- α-cristobalite SiO2(101) with 4.9 single silanols per nm², reaction O-H* + Ni(dmamp)2 → O-Ni(dmamp)* + Hdmamp (first ligand exchange; dmamp = 1-dimethylamino-2-methyl-2-propoxo), 1.63 nm² cell: transition-state theory on RPBE//r2SCAN+rVV10 (remark: r2SCAN+rVV10 missed its lab check on barriers; a higher saddle may lie on the way; a lower path may exist; a spin crossing wasn't calculated) log k (base 10, s⁻¹) referenced to the adsorbed state, T = 100 °C -0.4, log k (base 10, s⁻¹) referenced to the adsorbed state, T = 200 °C 2.5, log k (base 10, s⁻¹) referenced to the adsorbed state, T = 300 °C 4.3, log k (base 10, s⁻¹) referenced to the adsorbed state, T = 400 °C 5.6